Computed values

Within PBE0-D3(BJ), the gas-phase reaction PH2I → PH2 + I is found to have a length of the P-I bond to the dissociating ligand before dissociation of 2.447 Å, a total Mayer-Wiberg bond order to the leaving ligand of 1.00, a k_rel (relaxed force constant) of the bond undergoing dissociation of 182 N/m, a Bader fragment charge of the leaving ligand before dissociation of -0.19 e and a De to unrelaxed fragments of 249 kJ/mol.